First-principles data

a-SiN:H with 20 at.% H (Si44N62H26 model), one H2O molecule, one cell, at the bottleneck, ring composition Si9N9, d(center–nearest atom, pristine glass) = 1.7 Å, contact d_min = 1.36 Å (H···H) by r2SCAN+rVV10 (remark: the glass is a bond-switching model; for the intact gas, which may also react with the glass) -> length of the hop over the barrier 4.4 Å, largest net move of an atom of the glass in the hop over the barrier 0.4 Å, barrier of that single hop from its shallower side (at coarser settings) 0.57 eV, barrier of that single hop from its deeper side (at coarser settings) 0.94 eV
the 180° domain wall on (110) in tetragonal BaTiO3, at -2.5% biaxial strain across the polar axis by r2SCAN+rVV10 -> mean bond length of Ba (inside a domain) 2.827 Å, mean bond length of Ti (inside a domain) 1.920 Å, mean bond length of Ba (at the wall) 2.826 Å, mean bond length of Ti (at the wall) 2.002 Å, mean bond length of Ba (at the moving wall's transition state) 2.825 Å, mean bond length of Ti (at the moving wall's transition state) 1.948 Å